ωB97M-V//ωB97X-D3(BJ) run on the gas-phase dissociation BPhCl2⁻ → BPhCl + Cl⁻ (remark: not checked against measurements) finished: dissociation energy D_0 = 2.45 eV
r2SCAN+rVV10 run on a-HfF₄, ligand transfer F* + Ga(CH3)3 → CH3* + GaF(CH3)2, which hands CH3 to a top Hf atom (originally bonded to 6 F), periodic surface cell, 1.39 nm² in area (remark: not checked against measurements; one site of one small amorphous model) finished: adsorption energy of the unreacted molecule (negative = exothermic) = -0.97 eV, ΔEr from isolated reactants to desorbed products = 0.98 eV, ΔE from separated reactants to adsorbed products, prior to desorption = -0.96 eV, reaction energy of the product desorption step = 1.94 eV
r2SCAN with HSE06 band edges run on zinc-blende ZnS, interstitial Cu atom (remark: a lower state may be missing; less sure for a partly filled d or f shell; a charge may not be stable; the host's gap may be too narrow) finished: charge-state transition level (1−/1+) referenced to the VBM = 3.32 eV, charge-state transition level (1−/1+) under the CBM = 0.06 eV
r²SCAN run on MoSi2 [P6222], C40 structure, in shear on (11-21) along [1-100], other stresses relaxed (remark: treated as a metal, though r2SCAN gives it a small gap) finished: elastic strain energy per atom at a shear strain of 1.4% = 1.5 meV/atom, elastic strain energy per atom at a shear strain of 3.5% = 9.1 meV/atom, elastic strain energy per atom at a shear strain of 7% = 35.8 meV/atom, elastic strain energy per atom at a shear strain of 10.5% = 78.4 meV/atom, elastic strain energy per atom at a shear strain of 14% = 133.8 meV/atom, elastic strain energy per atom at a shear strain of 17.5% = 198.3 meV/atom
DFT-LDA run on planar-constrained hexagonal h-GaN with 8.33% of the cations replaced by Ca and 8.33% by Si, Ga₄₀Ca₄Si₄N₄₈ SQS supercell, one configuration, coherent with wurtzite (0001) at +2% biaxial strain (remark: not checked against measurements) finished: energy above the wurtzite film = 432.3 meV per formula unit
DD-RSH-CAM + a hydrogenic model with r2SCAN's band mass run on tellurobismuthite (bismuth telluride), P on the Te site, Wyckoff 6c, local environment 3 × Bi and 2 × Te, avg. neighbor distance 3.36 Å (remark: spin-orbit coupling matters here, and is left out; not converged with the cell's size; this method missed its lab check) finished: charge-state transition level (1−/0) referenced to the VBM = 0.00 eV, charge-state transition level (1−/0) under the CBM = 0.70 eV
r2SCAN+rVV10 run on one F atom on free-standing graphene with a single C vacancy whose 3 rim atoms are replaced by N, where it lands finished: largest harmonic wavenumber from the guest-only partial Hessian (sheet frozen) = 555 cm^-1, 2nd highest guest harmonic frequency in the rigid-sheet approximation = 245 cm^-1, harmonic frequency of the adsorbate's 3rd highest mode (substrate held fixed) = 232 cm^-1
HSE06 on r2SCAN geometries run on amorphous In-Ga oxide (In:Ga = 1:5), O atom (bonded to 1 In and 2 Ga; 2.78 Å from the defect) at interstitial H (charge -1; as H on metal; nearest metals Ga at 1.5 Å, Ga at 2.3 Å, Ga at 2.9 Å, Ga at 3.3 Å and In at 3.4 Å) (remark: such values missed their lab check; a learned potential made the glass; usually not the lowest form at this charge) finished: ¹⁷O quadrupole coupling C_Q (eQV_zz/h) = 5.18 MHz
r2SCAN+rVV10 run on (111)-oriented germanium in which every top surface atom carries one H atom, etch step (*Ge)GeH(OH)2 + HF(g) → *GeH + GeHF(OH)2(g) (HF breaking the last Ge-Ge back bond), simulation box with 1.25 nm² in-plane area (remark: this method missed its lab check on barriers) finished: barrier height ΔE‡ above the adsorbed pre-reaction complex = 1.85 eV, barrier height relative to the separated reactants = 1.27 eV, reverse barrier from the adsorbed products = 1.61 eV
HSE run on zirconium silicate [I4₁/amd], O monovacancy adjacent to La on the Zr site, charge +2, spin 1/2, about C1 symmetry, nucleus: O with 1 Si at 1.60 Å, 1 Zr at 2.15 Å and 1 La at 2.44 Å, 2.43 Å from the atom with the most spin (remark: the defect's images may have set the spin's place) finished: local p-channel spin population (PAW-sphere projection) = 0.079 electrons
r2SCAN+rVV10 run on polar o-phase of ZrO₂ (Pca2₁), +1% biaxially strained (011) film, homogeneous polarization reversal by polar/spacer layer interchange finished: VTS per cation = 34.43 Å³, computed band-gap energy (at the transition state) = 4.74 eV
r2SCAN+rVV10 run on amorphous SiO₂ with 1.4 × 10¹⁴ free OH groups/cm², etch step (*O)3SiF + HF(g) + NH3(g) → (*O)2SiF2 + *OH + NH3(g) (HF breaking the Si-O back bond, with NH3 as the proton's relay), 1.45 nm² slab cell, reaction at the Si with starting bonds of 1.58 Å to F and 1.62, 1.64 and 1.66 Å to O, of which the 1.66 Å one is cleaved (remark: not checked against measurements; one patch of a glass that a learned potential made; one site of one small amorphous model; the surface is metastable, as it has a lower form) finished: total adsorption energy of the two co-adsorbed reactants (negative for exothermic adsorption) = -1.41 eV, energy of reaction for the most favourable site examined, with reactants and products at infinite separation = -2.01 eV, reaction energy before product desorption (relative to isolated reactants) = -2.57 eV
PBEsol + Kubo-Greenwood run on trinickel aluminide [Pm3̄m], random distribution of interstitial oxygen, defect-to-lattice-site ratio 2.9:100, initial spin moments aligned parallel, no thermal displacements, directional average, majority and minority spin channels as parallel resistors (remark: not checked against measurements; spin mixing could raise it; any ferromagnetism of this host is weak, and may not be real) finished: ρ_res = 84.5 uOhm cm, ratio of residual resistivity ρ0 to defect content = 29 μΩ cm per % of sites
r²SCAN run on amorphous In-Ga oxide (In:Ga = 3:1), O atom (bonded to 4 In; 3.28 Å from the defect) at an O vacancy holding one H (charge +1; as H on metal; the missing O was bonded to 4 In; nearest metals In at 2.2 Å, In at 2.3 Å, In at 2.3 Å, In at 2.4 Å and In at 3.6 Å) (remark: not checked against measurements; a learned potential made the glass; without the cell's charged background, about 0.2 eV higher per unit of positive charge; with the core hole its sign may differ) finished: initial-state chemical shift of the O 1s binding energy from its mean in the defect-free film = -0.09 eV, O 1s BE shift (initial state only, same atom, defective minus pristine) = 0.17 eV
rev-vdW-DF2 run on reaction Hf(N(CH3)2)(NH2)(Cp)* → Hf(NH2)(Cp)* + N(CH3)2* on Hf/N-terminated HfN(100) finished: d(Hf–N) at the transition state for the bond being cleaved = 3.42 Å, modulus of the imaginary harmonic frequency of the transition structure on a rigid slab = 160 cm^-1, net adsorbate charge at the transition state from Bader analysis = -0.71 e, ΔZPE‡ (forward) = -0.07 eV
r2SCAN on HSE06 geometries run on rutile SnO2 [P42/mnm], Cr on Sn's site, charge -1, spin 3/2, about D2h symmetry, nucleus: O with 1 Cr at 2.02 Å and 2 Sn at 2.04 Å, 2.02 Å from the atom with the most spin, mean of 2 alike finished: nuclear quadrupole coupling constant of ¹⁷O = 6.29 MHz, site spin magnetisation (Voronoi-cell integration) = 0.018 electrons